Simulation summary

Calculations on an ordered alloy with Al on 1 of 16 Cu sites in Cu in Fm-3m (neutral Cu15Al cell of symmetry Im-3m, in tension along [110], other stresses relaxed) with DFT (r2SCAN) yield an energy relative to the unstrained structure at 1% tensile strain of 0.5 meV atom⁻¹, an energy relative to the unstrained structure at 2.5% tensile strain of 2.9 meV atom⁻¹, an energy relative to the unstrained structure at 5% tensile strain of 9.9 meV atom⁻¹, an energy relative to the unstrained structure at 6.2% tensile strain of 14.1 meV atom⁻¹, an energy relative to the unstrained structure at 6.9% tensile strain of 16.4 meV atom⁻¹ and an energy relative to the unstrained structure at 7.5% tensile strain of 18.3 meV atom⁻¹.